When the gas-phase ligand-exchange reaction CuI + Zn(C2H5)2 → Cu(C2H5) + Zn(C2H5)I is calculated with collision-limit rate theory on PW6B95-D3(BJ)//ωB97X-D3(BJ) (remark: not checked against measurements; no saddle was found, and the real rate may be far lower), the upper-bound log₁₀[k∞(100 °C)/(cm³ molec⁻¹ s⁻¹)] is -9.8, the upper-bound log₁₀[k∞(200 °C)/(cm³ molec⁻¹ s⁻¹)] is -9.7, the upper-bound log₁₀[k∞(300 °C)/(cm³ molec⁻¹ s⁻¹)] is -9.7 and the upper-bound log₁₀[k∞(400 °C)/(cm³ molec⁻¹ s⁻¹)] is -9.6.